Compound & Space group & Case & Method & Remark & Aluminum-27 nuclear quadrupole coupling eQV_zz/h [MHz] & net unpaired spin inside the atomic Voronoi polyhedron [electrons] \\
\hline
alpha-Al2O3 & R-3c & Ge on Al's site next to a vacancy of O, charge -2, spin 1/2, about C1 symmetry, nucleus: Al with 5 O at 1.84 to 2.03 Å, 2.68 Å from the atom with the most spin & PBEsol on HSE06 geometries & - & -4.44 & 0.060 \\
alpha-quartz SiO2 & P3221 & Al on Si's site, charge 0, spin 1/2, about C1 symmetry, nucleus: Al with 4 O at 1.69 to 1.83 Å, part of the defect, 1.83 Å from the atom with the most spin & r2SCAN on HSE06 geometries & HSE06, which gave the structure, may spread the hole too far & 12.7 & -0.013 \\